Simulation summary

Ti$_{5}$Te$_{4}$(101) surface (I4/m, #87), 10.3 Å film; LDA; density of states within about 0.2 eV of the Fermi level 1.045 states/eV per atom
InAlSb$_{2}$ (R3m, #160), silicon atom occupying an aluminum lattice site (site 2 of 2), 1 in 8; HSE06; calculated gap between filled and empty levels 0.000 eV
RbLiCdS2 (I-4m2), neutral Li-on-Cd antisite, 25-atom cell; r²SCAN+D3(BJ) (remark: doubtful: the moment doesn't fit the electron count, so bands are partly filled on this k-mesh); net spin moment of the cell 0.695 μB; largest spin moment on one atom 0.070 μB
Mg4ScZn5 (P4/mmm), neutral Zn vacancy (site 2 of 3), 40-atom cell, from the pure elements; PBEsol; defect formation energy 1.1 eV